DFT results

| Compound | Case | Method | Remark | Result |
|---|---|---|---|---|
| surface reaction CH3CH(CH3)NCHCNC(CH2)CH3(ads) + O(ads) → CH3CH(CH3)NCHCNC(CH2)CH2(ads) + OH(ads) on Ni(111) | - | harmonic transition-state theory on RPBE//rev-vdW-DF2 | the barrier may be too low, as DFT didn't follow the whole path | 200 °C forward rate constant per site at unit coverages, log10(k/s⁻¹) -0.2; 300 °C forward rate constant per site at unit coverages, log10(k/s⁻¹) 2.0; 400 °C forward rate constant per site at unit coverages, log10(k/s⁻¹) 3.6; log10(k_rev/s⁻¹) at 300 °C, per site at unit coverages 3.8 |
| bare Mo(110) | Mo atom (in Cl3Mo; bonded to 3 Cl, and to 3 Mo of the surface) of the adsorbed product of the step MoCl4* → MoCl3* + Cl* (earlier: MoCl5 dissociates at its bond to Cl), coverage 0.89 per nm² | r2SCAN on r2SCAN+rVV10 geometries | the product may have lower forms | Q_Bader of Mo (ground state) 0.60 e; final-state Bader charge of Mo, including the core-hole charge 0.27 e; Bader electrons gained by the adsorbate upon core-hole creation (overestimates the charge transfer) 1.24 |